## amorphous InGaZnO4 of low density (5.24 g/cm³), O atom (bonded to 1 In, 1 Ga and 1 Zn; 3.20 Å from the defect) at an O vacancy (charge 0; the missing O was bonded to 1 Ga and 2 Zn; nearest metals Zn at 1.4 Å, Zn at 1.6 Å, Ga at 1.6 Å, Zn at 3.5 Å and Ga at 3.6 Å)
HSE06 on r²SCAN geometries results
remark: such values missed their lab check; a learned potential made the glass
¹⁷O QCC (C_Q): 5.44 MHz